DFT results

When a Ni interstitial defect in tetragonal HfO2 is calculated with hybrid DFT (HSE06), the shortest Ni–O separation, defect charge +4 is 1.82 Å, the shortest Ni–O separation, defect charge +3 is 1.82 Å, the shortest Ni–O separation, defect charge +2 is 1.99 Å, the shortest Ni–O separation, defect charge +1 is 2.00 Å and the shortest Ni–O separation, defect charge -2 is 1.98 Å.

We ran HSE06 on r2SCAN geometries on interstitial Y in amorphous Si3N4 (mean over cells' lowest sites) (remark: not checked against measurements; a learned potential made the glass; the guest binds to a flaw of the glass in some cells; an electronic state is unsure; charge or spin leaves the guest in some cells) and found that its charge-state transition level (+/0) referenced to the VBM is 2.92 eV.

When P incorporated on the C sublattice paired with the Si vacancy in 4H-SiC (on the hexagonal site of Si and the quasi-cubic site of C, net spin 0 μB at charge -1 and 1 μB at charge -2, in a metastable form at charge -2) is calculated with hybrid DFT (HSE06) (remark: the same atoms are lower as another defect; such values missed their lab check), the relaxation energy in charge state -1, from the equilibrium geometry of charge state -2 is 0.53 eV, the electron–phonon coupling strength (Huang–Rhys factor) in charge state -1, from the geometry of charge state -2 is 16, the effective phonon frequency ħΩ for charge state -1 in the -1/-2 configuration coordinate diagram is 30 meV, the relaxation energy in charge state -2, from the equilibrium geometry of charge state -1 is 0.55 eV, the electron–phonon coupling strength (Huang–Rhys factor) in charge state -2, from the geometry of charge state -1 is 15 and the effective phonon frequency ħΩ for charge state -2 in the -1/-2 configuration coordinate diagram is 32 meV.

We ran transition-state theory on ωB97M-V//PBE0-D3(BJ) on the gas-phase reaction BMe2(nBu) → BHMe2 + C4H8 (C4H8: 1-butene) (remark: not checked against measurements) and found that its log10 of the first-order rate coefficient at the high-pressure limit, in s⁻¹, at 200 °C is -2.8, its log10 of the first-order rate coefficient at the high-pressure limit, in s⁻¹, at 300 °C is -0.1 and its log10 of the first-order rate coefficient at the high-pressure limit, in s⁻¹, at 400 °C is 1.8.

When the aqueous cleavage of the Si-O bond of Si(OH)F2-OSi(OH)3 (a cluster model of SiO2) by HF2⁻ with NH4⁺ (3 further explicit waters, etchant at 1 mol/L, its parts already together, associative path) is calculated with r2SCAN-D4/SMD//B3LYP-D4 (remark: this method missed its lab check), the Δ‡G at 25 °C (greatest increase from the reactants or any preceding local minimum) is 32.7 kJ mol⁻¹ and the base-10 logarithm of the per-bond Eyring rate in s⁻¹ at 25 °C and a pre-associated etchant concentration of 1 mol L⁻¹ is 7.1.

When an O atom (bonded to 1 In, 1 Ga and 1 Zn; 2.70 Å from the defect) at interstitial H (charge -1; as H on metal; nearest metals Zn at 1.6 Å, In at 1.9 Å, Zn at 2.6 Å, Ga at 3.0 Å and In at 3.3 Å) in amorphous InGaZnO4 is calculated with HSE06 on r2SCAN geometries (remark: such values missed their lab check; a learned potential made the glass; usually not the lowest form at this charge), the ¹⁷O NMR quadrupolar coupling parameter C_Q is 4.18 MHz.

We ran ωB97M-V/SMD//B3LYP-D4 on the aqueous cleavage of the P-O bond of PO(OH)2-OPO(OH)2 (a cluster model of phosphosilicate glass) by F⁻ (3 further explicit waters, etchant at 1 mol/L, associative path) (remark: this method missed its lab check; the change with temperature is unreliable) and found that its Δ‡G at 80 °C (greatest increase from the reactants or any preceding local minimum) is 76.7 kJ mol⁻¹ and its log10(k_Eyring/s⁻¹) per bond at 80 °C with 1 mol/L etchant is 1.5.

We ran DD-PBE0 on r2SCAN+rVV10 geometries on rutile TiO2 with 4 Ge for Ti in 8 formula units (one quasi-random cell, stress-free, space group Cm) (remark: not checked against measurements) and found that its calculated band gap is 3.2 eV.

When an N atom (bonded to 2 Ru and Al of the surface) of adsorbed atomic N on bare, unpassivated (110) RuAl (coverage 1.00 per nm²) is calculated with r2SCAN on r2SCAN+rVV10 geometries, the Bader atomic charge q(N) in the electronic ground state is -1.08 e, the net Bader charge of the core-ionized nitrogen atom, core-hole charge included is -1.07 e and the number of electrons gained by the adsorbate on core-hole formation from Bader analysis, which overestimates the charge transfer is 0.98.

We ran B2GP-PLYP-D3(BJ)//ωB97X-D3(BJ) on the gas-phase dissociative electron attachment e⁻ + SeOCl → SeCl⁻ + O (remark: not checked against measurements) and found that its 0 K thermochemical limit for the reaction is 1.51 eV.

We ran r2SCAN-D4//ωB97X-D3(BJ) on the gas-phase dissociative ionization e⁻ + TaCl4(StBu) → TaCl3(StBu) + Cl⁺ + 2 e⁻ (remark: not checked against measurements) and found that its 0 K thermochemical limit for the reaction is 16.63 eV.

When C incorporated on the O sublattice paired with a H interstitial defect in ordered Hf0.5Zr0.5O2 (Pc, monoclinic) (polar orthorhombic phase, Hf and Zr in alternate (001) planes, charge -3, at a 4-fold site of O, C1 symmetry, local vibrational mode: the highest of 4) is calculated with RPBE at r2SCAN's lattice (remark: the structure may be metastable in r2SCAN), the mode frequency (harmonic) is 1502 1/cm.

When the step in which adsorbed Al(CH3)3 and adsorbed RhCl3 react to give adsorbed Al(CH3)3Cl and adsorbed RhCl2 on Al/Rh-terminated RhAl(110) is calculated with rev-vdW-DF2 (remark: this method missed its lab check; close to its periodic image, so may depend on the cell's size; further bonds break past the saddle), the barrier height from the separately adsorbed reactants is 0.25 eV.

We ran RPBE on a cluster of 6 Ti atoms on the bare ZrN(100) surface (unreacted with the surface) (remark: the same calculation in r2SCAN+rVV10 missed its lab check; its magnetic state differs between methods) and found that its energy of the heaped or upright form less the flat-lying form is 0.57 eV.

When the gas-phase dissociative ionization e⁻ + BH2(vinyl) → BH2 + C2H3⁺ + 2 e⁻ is calculated with ωB97M-V//ωB97X-D3(BJ) (remark: not checked against measurements), the 0 K thermochemical limit for the reaction is 13.52 eV.

We ran r2SCAN+rVV10//rev-vdW-DF2 on BH2OCH(CH2N(CH3)2)(CH3) on Cu(111) (remark: the same calculation in rev-vdW-DF2 missed its lab check) and found that its adsorption energy, with more negative values meaning stronger binding is -1.06 eV and its E_form relative to BH3, H2O, CH4, NH3 and H2 gases is 2.10 eV.

When the reaction Ni* + 2 F* + 2 HCl(g) → Ni vacancy + NiCl2(g) + 2 HF(g) at a top Ni atom (originally bonded to 5 F) on (110)-oriented NiF2 surface (1.20 nm² cell) is calculated with RPBE//r2SCAN+rVV10 (remark: r2SCAN+rVV10 missed its lab check on which materials etch), the overall reaction energy per atom removed is 1.60 eV.

When the gas-phase reaction HF + Si(OCH3)(OSiH3)3 → CH3OH + SiF(OSiH3)3 (second reactant: a molecular model of a methoxy group; surface modeled: silica) is calculated with ωB97M-V//ωB97X-D3(BJ), the transmission coefficient κ (Eckart tunneling, highest TS, 100 °C) is 1.1, the transmission coefficient κ (Eckart tunneling, highest TS, 200 °C) is 1.1, the transmission coefficient κ (Eckart tunneling, highest TS, 300 °C) is 1 and the transmission coefficient κ (Eckart tunneling, highest TS, 400 °C) is 1.

When a C atom (bonded to 2 C, and to 3 Mo of the surface; one of 2 alike) of intact adsorbed 3-hexyne on Mo(110) with one threefold-site O atom per two top-layer Mo atoms (2×1 periodicity) (coverage 0.89 per nm²) is calculated with r2SCAN ΔSCF on r2SCAN+rVV10 geometries (remark: not checked against measurements; a bond of the surface opens), the core-level C 1s binding-energy shift (relative to C bonded to 2 C in gaseous hexyne, after adding the adsorbate-free surface's work function) is -1.14 eV, the initial-state part of the C 1s shift (relative to C bonded to 2 C in gaseous hexyne, after adding the adsorbate-free surface's work function) is 2.33 eV and the final-state (screening) part of the C 1s shift (relative to C bonded to 2 C in gaseous hexyne, after adding the adsorbate-free surface's work function) is -3.47 eV.

We ran r2SCAN + Landauer transport on S_Al at the Σ5(310)[001] STGB in NiAl (CsCl structure) (3.86 solute atoms per nm²) (remark: this method missed its lab check on pure metals' clean boundaries; the solute changed the boundary's structure; may not be converged) and found that its ΔRA relative to the clean boundary is 0.979 fΩ m², its resistance–area product (RA) is 1.55 fΩ m², its electron reflection coefficient R (mean) is 60.8 % and its G/A (Landauer) is 0.3915 ×10¹⁵ S/m².

We ran CCSD(T)//ωB97X-D3(BJ) on the reaction AlH2Cl(g) → AlH2(g) + Cl(g) (remark: not checked against measurements) and found that its bond dissociation energy (BDE) at 0 K is 5.14 eV.

We ran r2SCAN+rVV10 on O-doped wurtzite Al0.75Sc0.25N with O on 6.25% of anion sites and charge-compensating vacancies on 2.08% of cation sites ((0001) film at +3% biaxial strain, one quasi-random Al35Sc12N45O3 cell, single domain) (remark: this method missed its lab check) and found that its effective piezoelectric coefficient d33,f of a clamped film along the film normal is 16.52 pm/V.

We ran rev-vdW-DF2 on SiCl4/β-Mo2N(001) (clean surface) (coverage 0.69 per nm², intact) (remark: the same calculation in r2SCAN+rVV10 missed its lab check; partly dissociated, with a bond stretched by over 18%; the surface is metastable, as it has a lower form; at best metastable, as a reacted form is lower in r2SCAN+rVV10) and found that its E_ad (negative values indicate attraction to the surface) is -2.14 eV.

When an O atom (bonded to 2 In and 2 Ga at 2.01 to 2.18 Å) in a-In-Ga-O (cation ratio In:Ga = 1:1) (defect-free, quenched sample 1) is calculated with LAK on r2SCAN geometries (remark: such values missed their lab check; a learned potential made the glass; the sign means little, as η is near 1), the ¹⁷O NMR quadrupolar coupling parameter C_Q is 2.58 MHz.